Computed values

Within r2SCAN+rVV10, VS (vanadium monosulfide) (Pmmn) is found to have a flatness of the equilibrium shape of 1.05.
Within r²SCAN, w-aluminum nitride is found to have a flatness of the equilibrium shape of 1, a share of the equilibrium shape on its main form of face of 38 %, a mean surface energy of the equilibrium shape of 2.76 J/m² and a formation energy of a 5 nm particle of -1.398 eV per atom.
Zr4Si4As2SeS (P4mm) was studied in r²SCAN, where its flatness of the equilibrium shape equals 2.94, its share of the equilibrium shape on its main form of face equals 60 %, its mean surface energy of the equilibrium shape equals 0.75 J/m², its formation energy of a 5 nm particle equals -0.889 eV per atom and its sphericity of the equilibrium shape equals 0.73.
Within r²SCAN, TiF2 (titanium difluoride) (Pnma) (remark: with most of the surface rearranged) is found to have a flatness of the equilibrium shape of 1.47, an elongation of the equilibrium shape of 1.04 and a formation energy of a 5 nm particle of -3.024 eV per atom.
NaHf2Ta2Al13Si (P4/nmm) was studied in r²SCAN, where its flatness of the equilibrium shape equals 6.1, its share of the equilibrium shape on its main form of face equals 77 %, its mean surface energy of the equilibrium shape equals 0.58 J/m², its formation energy of a 5 nm particle equals -0.222 eV per atom and its sphericity of the equilibrium shape equals 0.56.
Within r2SCAN+rVV10, Rb2Te3 (Cmc21) is found to have a flatness of the equilibrium shape of 1.07.
CsSr2LaRu4Ir4Si4As4 (P4mm) was studied in r²SCAN, where its flatness of the equilibrium shape equals 3.93, its mean surface energy of the equilibrium shape equals 0.68 J/m² and its formation energy of a 5 nm particle equals -0.660 eV per atom.
TlCaVO4 (Pnma) was studied in r²SCAN, where its flatness of the equilibrium shape equals 1.34.
Within r2SCAN+rVV10, wurtzite magnesium telluride is found to have a flatness of the equilibrium shape of 1, a mean surface energy of the equilibrium shape of 0.49 J/m² and a formation energy of a 5 nm particle of -0.897 eV per atom.
K2MgSiS4 (I-42m) was studied in r2SCAN+rVV10, where its flatness of the equilibrium shape equals 1, its sphericity of the equilibrium shape equals 0.87 and its formation energy of a 5 nm particle equals -1.296 eV per atom.
Within r2SCAN+rVV10, RbKTi4W10Bi2 (P4/nmm) is found to have a flatness of the equilibrium shape of 13.30, a mean surface energy of the equilibrium shape of 0.39 J/m² and a sphericity of the equilibrium shape of 0.38.
Within r2SCAN+rVV10, Ba5As3O (I4/mcm) is found to have a flatness of the equilibrium shape of 1, a share of the equilibrium shape on its main form of face of 41 %, a mean surface energy of the equilibrium shape of 0.59 J/m², a formation energy of a 5 nm particle of -1.512 eV per atom, a sphericity of the equilibrium shape of 0.93 and a share of the equilibrium shape on {001} of 0.0 %.
Within r²SCAN, Na2Si6O13 (P21) is found to have a flatness of the equilibrium shape of 4.14, a share of the equilibrium shape on its main form of face of 70 % and a mean surface energy of the equilibrium shape of 0.70 J/m².
InGaW3O12 (P213) was studied in GGA-PBEsol (remark: with most of the surface rearranged), where its flatness of the equilibrium shape equals 1, its elongation of the equilibrium shape equals 1 and its sphericity of the equilibrium shape equals 0.92.
Cs2InGaF6 (P1) was studied in r²SCAN, where its flatness of the equilibrium shape equals 1.06, its share of the equilibrium shape on its main form of face equals 17 % and its sphericity of the equilibrium shape equals 0.91.
Within r²SCAN, CsLa5Ni12Ge12 (P2/c) is found to have a flatness of the equilibrium shape of 3.72, a share of the equilibrium shape on its main form of face of 64 %, a mean surface energy of the equilibrium shape of 0.65 J/m², a formation energy of a 5 nm particle of -0.481 eV per atom and a sphericity of the equilibrium shape of 0.69.
Within r²SCAN, LiHg2AlO4 (Pc) (remark: with most of the surface rearranged) is found to have a flatness of the equilibrium shape of 1.04.
BeCN2 (Cmc21) was studied in r²SCAN, where its flatness of the equilibrium shape equals 3.13, its share of the equilibrium shape on its main form of face equals 92 %, its mean surface energy of the equilibrium shape equals 0.52 J/m² and its formation energy of a 5 nm particle equals -0.538 eV per atom.
Within r²SCAN, Ti29N31 (P-1) is found to have a flatness of the equilibrium shape of 1.02, a mean surface energy of the equilibrium shape of 1.54 J/m², a formation energy of a 5 nm particle of -1.777 eV per atom and a sphericity of the equilibrium shape of 0.82.
Within r²SCAN, Tl2TiF6 (P63mc) (remark: with most of the surface rearranged) is found to have a flatness of the equilibrium shape of 1.
Within r2SCAN+rVV10, Sr3GeO5 (R3m) is found to have a flatness of the equilibrium shape of 1.
TlLa4AlTiTa4O20 (P21) was studied in r²SCAN, where its flatness of the equilibrium shape equals 2.15, its share of the equilibrium shape on its main form of face equals 53 % and its mean surface energy of the equilibrium shape equals 0.80 J/m².
Within r²SCAN, Li6Si2O7 (R-3) (remark: with most of the surface rearranged) is found to have a flatness of the equilibrium shape of 1.01.
α-tin telluride was studied in r2SCAN+rVV10, where its flatness of the equilibrium shape equals 1.02.